Calculated properties

* bilayer with MoSTe on top of MoTe2: r²SCAN+rVV10 with HSE06 band edges CBO (MoSTe − MoTe2) 0.413 eV